formula; space group; case; method; on-current of the ring's n-type transistor [μA/μm]; on-current of the ring's p-type transistor [μA/μm]
Pb2Se5; P21212; level: amset-hse06, length: 12, thickness: 3, oxide: 0.7, gates: 2, supply: 0.6, off: -8; DEVSIM on a coarser mesh, from AMSET on HSE06's bands; 478; 616